Crystal, Space group, Case, Theory, Remark, Result, measured
Na2PbO2, P212121, "(010) surface, 10.1 Å film", DFT-PBEsol, -, CBM depth below vacuum 1.83 eV, -
(110)-oriented NbN surface, I4_1md, film thickness 7.1 Å, DFT-PBE, -, CBM depth below vacuum 2.64 eV, -
Cd2HgSeTe2, P3m1, "point defect As_Se, 1/4 substitution", DFT-PBEsol, -, unit-cell edge length a 4.495 angstrom; lattice parameter c 11.00 angstrom; mean dopant-site bond length (CN = 4) 2.589 angstrom; atomic volume change ΔΩ/Ω0 -0.701 %, -
(11-20)-oriented ordered In0.5Ga0.5Te surface, R-3m, film thickness 8.5 Å, r2SCAN+SOC, doubtful: it includes the strain energy of another functional's geometry, surface energy per unit area 0.16 J m⁻², -
CuPt-ordered GaP0.5As0.5, -, "point defect V_P⁰, 28-atom supercell, referenced to the pure elements", DFT (LDA), doubtful: it includes the strain energy of another functional's geometry, E_f 3.85 eV, -
(11-20)-oriented ordered Cd0.6Hg0.4S0.6Se0.4 surface, R3m, film thickness 8.6 Å, DFT-PBEsol, -, ionization potential 5.68 eV, -
(001)-oriented rocksalt YbTe surface, -, film thickness 12.5 Å, r2SCAN+D4, doubtful: it includes the strain energy of another functional's geometry, surface energy per unit area 0.49 J m⁻², -
MoSSe, P-3m1, "two-dimensional crystal, N = 5 layers", PBE+D3(BJ), -, average nearest-neighbor distance 2.445 angstrom; z_max − z_min of the atomic positions 28.19 angstrom; mean layer spacing 6.236 angstrom, -
CoNi2Si6, P-3m1, "point defect In_Si (next to 4 Ni), x_In = 16.7%", DFT-r2SCAN, -, density of states N(E) averaged over approximately EF ± 0.4 eV 0.245 states/eV per atom, -
ordered Si0.75Ge0.25O2, C2, -, DFT-PBE, -, average volume per atom 15.4 Å³ per atom, -
TiFe3Co2, Cmmm, "(100) surface, 6.0 Å film", AM05, doubtful, magnetic moment per atom 1.61 Bohr magnetons per atom, -
(001)-oriented V3Si4As2 surface, C222, film thickness 6.4 Å, DFT (LDA), -, density of states N(E) averaged over approximately EF ± 0.2 eV 0.860 states/eV per atom, -
FeCo3, C2/c, "(001) surface, 8.1 Å film", DFT-PBEsol, -, density of states N(E) averaged over approximately EF ± 0.2 eV 1.071 states/eV per atom; spin polarization P close to the Fermi level -64.80 %; largest single-site spin moment (m_max) 2.712 μB, -
(001)-oriented ordered Ge0.5Si0.5O2 surface, P2_1/c, film thickness 4.7 Å, DFT-PBE, -, CBM depth below vacuum 3.86 eV, -
WSeTe, P6_3mc, "two-dimensional crystal, N = 2 layers", DFT-r2SCAN, doubtful, CBM depth below vacuum 4.60 eV, -
(010)-oriented ordered CdSe0.2Te0.8 surface, R3m, film thickness 4.5 Å, DFT-PBEsol, -, ionization potential 5.43 eV, -
InSe, R3m, -, DFT-HSE06, -, calculated minimum direct band gap 1.056 eV, smallest direct gap 1.35 eV (rhombohedral)
TiRhCoAl, P4mm, -, DFT-PBEsol, -, lowest optical-branch frequency at the BZ center (negative for an imaginary mode) 163.7 cm-1, -
(100)-oriented Li2HfO3 surface, C2/m, film thickness 9.3 Å, rVV10, -, ionization potential 6.11 eV, -
(100)-oriented anatase HfO2 surface, I4_1/amd, film thickness 7.9 Å, DFT-PBEsol, -, CBM depth below vacuum 2.59 eV, HfO2 (phase not stated): electron affinity 2.7 eV
ordered In1.5Ga0.5O3, R3, "point defect V_O⁰ (site 2 of 2), 40-atom supercell", DFT-r2SCAN, -, calculated largest Eg near the Fermi energy 1.398 eV; calculated E_gap (HOMO-LUMO) 1.398 eV, -
(001)-oriented MnP-type PtSi surface, -, film thickness 8.9 Å, DFT-r2SCAN, doubtful, density of states N(E) averaged over approximately EF ± 0.2 eV 0.389 states/eV per atom, -
Sc2InN3, I4/mmm, -, DFT-r2SCAN, -, bulk modulus B 203 GPa, -
ordered BeSe0.25S0.75, P-43m, -, GW (G0W0@PBEsol), -, calculated Eg 3.81 eV, -
In3PSb2, P3m1, "Cd substituting for In (next to 1 P and 3 Sb), 1 in 12", DFT-PBE, -, density of states N(E) averaged over approximately EF ± 0.4 eV 0.155 states/eV per atom, -
ordered Ga0.5Al0.5Bi, P-4m2, "point defect V_Ga⁰, 32-atom supercell", DFT-PBE, -, calculated E_gap (HOMO-LUMO) 0.000 eV, -
MgCdSSe, P3m1, "(11-20) surface, 8.3 Å film", DFT-PBEsol, -, calculated minimum direct band gap 2.179 eV, -
ordered BiSbSe0.5Te2.5, Cm, -, SevenNet-l3i5+D3(BJ) (machine-learned potential), -, lowest optical-branch frequency at the BZ center (negative for an imaginary mode) 20.34 cm-1, -
Pd4TeSe7, R3, -, PET-OMAD-S (machine-learned potential), -, polycrystalline shear modulus in the Voigt-Reuss-Hill approximation 20.52 GPa; isotropic Young's modulus in the Voigt–Reuss–Hill (VRH) scheme 57.15 GPa; frequency of the highest optical mode at Γ in the computed cell 195.5 cm-1; alloy formation enthalpy from the Pa-3 parent compounds PdTe2 and PdSe2 7.518 meV atom⁻¹; Poisson's ratio (Voigt–Reuss–Hill average) 0.393; longitudinal sound velocity vl (polycrystalline) 3.890 km/s, -
BiScTe3, Cm, -, PET-MAD-S 1.6+D3(BJ) (machine-learned potential), -, bulk modulus B 36 GPa, -
RhCoAl2, P4/mmm, "point defect V_Co⁰, 32-atom supercell", DFT-PBE, -, density of states N(E) averaged over approximately EF ± 0.4 eV 0.349 states/eV per atom; spin polarization P close to the Fermi level 0.69 %; total spin magnetic moment of the cell 0.195 μB; largest single-site spin moment (m_max) 0.053 μB, -
BiSb3Se2Te4, Cm, "point defect V_Sb⁰ (site 1 of 3), 30-atom supercell", PBE+D3(BJ), doubtful, total spin magnetic moment of the cell 0.032 μB; largest single-site spin moment (m_max) 0.003 μB, -